DFT results

| crystal | space group | functional | volume [Å³ per atom] |
|---|---|---|---|
| VFe2NiPt2 | I4mm | SevenNet-0 (machine-learned potential) | 13 |
| magnesium indium telluride | Ama2 | r2SCAN | 36 |